crystal, space group, functional, E_form [eV atom⁻¹], lab value
SrPbS2, #166, r²SCAN+rVV10, -1.57, -
NaIn3Se3, #58, r²SCAN+rVV10, -0.77, -
Na2LiBa4AgTe4F4, #115, r²SCAN+rVV10, -2.47, -
Ti4Ru3, R-3, DFT-r2SCAN, -0.71, -
SbTeS, P-1, r²SCAN+rVV10, -0.18, -
KNbN2, #33, DFT-r2SCAN, -1.01, -
Mn23V2O50, #12, r²SCAN+U+rVV10, -1.81, -
Zr3O, #180, revTPSS, -1.44, -
Au, Pmmm, r²SCAN+rVV10, 0.06, -
BePo, #186, r²SCAN+rVV10, -0.11, -
Ca2YAgTe4, #139, r²SCAN+rVV10, -1.46, -
Mg4Bi3, #164, r²SCAN+rVV10, -0.21, -
monoclinic HfMo2O8, #15, DFT-HSE06, -2.36, -
BaGa4Se7, #7, r²SCAN+rVV10, -1.03, -
YPS4, #142, r²SCAN+rVV10, -1.24, -
BiAl(BO3)2, #148, DFT-r2SCAN, -2.48, -
Zn4GaAl5S12, P1, DFT-HSE06, -1.06, -
Y4SbTe4, I4/m, DFT-r2SCAN, -1.55, -
Hf3SiB4, #47, DFT-r2SCAN, -0.78, -
ZnSi2N2, #61, DFT-r2SCAN, -0.56, -
AgHg(BF4)F6, R-3, r²SCAN+rVV10, -1.71, -
tetragonal Al2S3, -, vdW-DF3-opt2, -1.18, "Al2S3 (P61): formation enthalpy -724 kJ/mol (single crystal, 298 K)"
BaAl2ON2, #29, r²SCAN+rVV10, -1.94, -
CsCuHgSiS4, #24, DFT-HSE06, -0.76, -
SrNiSi, #198, DFT-r2SCAN, -0.55, -
Nb2N3, #70, DFT-r2SCAN, -1.03, -
Ta4VSb11O32, P1, DFT-r2SCAN, -2.02, -
Mn2Ni4GaSn, #123, DFT-r2SCAN, -0.31, -
TaMnRu2, #225, DFT-r2SCAN, -0.40, -
CuTa16Mo7O48, #12, r²SCAN+U, -2.72, -
K2ZrTe3, #12, r²SCAN+rVV10, -1.22, -
NaBiS2, #43, DFT-r2SCAN, -0.86, -